DFT results

* a-InGaZnO₄, In atom (bonded to 6 O; to 5 O without the defect; 2.88 Å from the defect) at interstitial H (charge -1; as a hydroxyl; nearest metals Zn at 2.4 Å, Zn at 2.6 Å, In at 2.8 Å, In at 2.8 Å and In at 2.9 Å): r²SCAN (remark: not checked against measurements; a learned potential made the glass; it may ionize in a larger cell; metals trap two of the electrons, and in HSE06 such forms are almost never as stable as charge +1; without the cell's charged background, about 0.2 eV higher per unit of positive charge; with the core hole its sign may differ) initial-state In 1s binding-energy shift (relative to its element's mean in the defect-free film) 0.29 eV, initial-state In 1s binding-energy shift (relative to the same atom without the defect) -0.20 eV
* a-In₂O₃, In atom (bonded to 6 O; 2.55 Å from the defect) at interstitial H (charge -1; as a hydroxyl; nearest metals In at 2.3 Å, In at 2.6 Å, In at 2.7 Å, In at 2.8 Å and In at 3.0 Å): r²SCAN (remark: not checked against measurements; a learned potential made the glass; it may ionize in a larger cell; metals trap two of the electrons, and in HSE06 such forms are almost never as stable as charge +1; includes a lasting rearrangement of the glass; without the cell's charged background, about 0.2 eV higher per unit of positive charge; with the core hole its sign may differ) initial-state In 1s binding-energy shift (relative to its element's mean in the defect-free film) -0.20 eV, initial-state In 1s binding-energy shift (relative to the same atom without the defect) 0.21 eV
* amorphous phase of In-Ga-Zn-O with 4:1:1 cation stoichiometry, In atom (bonded to 5 O; 2.89 Å from the defect) at interstitial H (charge -1; as a hydroxyl; nearest metals In at 2.4 Å, In at 2.5 Å, In at 2.8 Å, In at 2.9 Å and In at 2.9 Å): r²SCAN (remark: not checked against measurements; a learned potential made the glass; it may ionize in a larger cell; metals trap two of the electrons, and in HSE06 such forms are almost never as stable as charge +1; includes a lasting rearrangement of the glass; without the cell's charged background, about 0.2 eV higher per unit of positive charge; with the core hole its sign may differ) initial-state In 1s binding-energy shift (relative to its element's mean in the defect-free film) 0.20 eV, initial-state In 1s binding-energy shift (relative to the same atom without the defect) 0.02 eV
* amorphous phase of In-Ga-Zn-O with 3:1:2 cation stoichiometry, In atom (bonded to 5 O and 1 H; to 5 O without the defect; 2.22 Å from the defect) at an O vacancy holding two H (charge +2; as one H on metal and a hydroxyl; the missing O was bonded to 4 In; nearest metals In at 2.0 Å, In at 2.2 Å, In at 2.3 Å, In at 2.5 Å and Ga at 3.5 Å): r²SCAN (remark: not checked against measurements; a learned potential made the glass; includes a lasting rearrangement of the glass; without the cell's charged background, about 0.2 eV higher per unit of positive charge; with the core hole its sign may differ) initial-state In 1s binding-energy shift (relative to its element's mean in the defect-free film) 0.40 eV, initial-state In 1s binding-energy shift (relative to the same atom without the defect) -0.01 eV
* amorphous In-Ga-Zn oxide (In:Ga:Zn = 2:1:1), In atom (neighbours O at 1.97, 2.04, 2.07 and 2.23 Å; nearest metal In at 3.16 Å; 2.47 Å from the defect) at an O vacancy (charge +2; the missing O was bonded to 2 In and 1 Zn; nearest metals In at 2.5 Å, In at 2.5 Å, Zn at 2.6 Å, Ga at 2.7 Å and Ga at 3.4 Å): r²SCAN (remark: not checked against measurements; a learned potential made the glass; without the cell's charged background, about 0.2 eV higher per unit of positive charge; with the core hole its sign may differ) initial-state In 1s binding-energy shift (relative to its element's mean in the defect-free film) 0.51 eV, initial-state In 1s binding-energy shift (relative to the same atom without the defect) 0.73 eV
* amorphous In-Ga-Zn oxide (In:Ga:Zn = 2:2:1), In atom (bonded to 6 O; 2.63 Å from the defect) at interstitial H (charge -1; as a hydroxyl; nearest metals Zn at 2.5 Å, In at 2.6 Å, In at 2.6 Å, Zn at 2.9 Å and Ga at 3.0 Å): r²SCAN (remark: not checked against measurements; a learned potential made the glass; metals trap two of the electrons, and in HSE06 such forms are almost never as stable as charge +1; includes a lasting rearrangement of the glass; without the cell's charged background, about 0.2 eV higher per unit of positive charge; with the core hole its sign may differ) initial-state In 1s binding-energy shift (relative to its element's mean in the defect-free film) 0.00 eV, initial-state In 1s binding-energy shift (relative to the same atom without the defect) -0.04 eV